{"compound": "cubic In1 Mn6 N2 Pt1", "space_group": "Fm-3m", "method": "r2SCAN", "formation energy per atom [eV/atom]": -0.48}
{"compound": "L12 NbZn3", "space_group": "Pm-3m", "method": "r2SCAN", "formation energy per atom [eV/atom]": -0.20}
{"compound": "InNbO3", "space_group": "P1", "system": "no spin", "method": "r2SCAN", "formation energy per atom [eV/atom]": -2.30}
{"compound": "Cs2AgMnCl6", "space_group": "Fm-3m", "method": "r²SCAN+rVV10", "formation energy per atom [eV/atom]": -1.75}
{"compound": "tetragonal Fe4 La3 Na1 O12", "space_group": "I4/mmm", "method": "r2SCAN", "formation energy per atom [eV/atom]": -2.46}
{"compound": "Li3AuCl4", "space_group": "P-1", "method": "r2SCAN", "formation energy per atom [eV/atom]": -1.59}
{"compound": "rhombohedral Dy3 Ge5 Li2 Mg4", "space_group": "R-3m", "method": "r2SCAN", "formation energy per atom [eV/atom]": -0.55}
{"compound": "tetragonal Ba2 Cu1 La1 O7 Zr1", "space_group": "I4mm", "method": "r2SCAN", "formation energy per atom [eV/atom]": -2.88}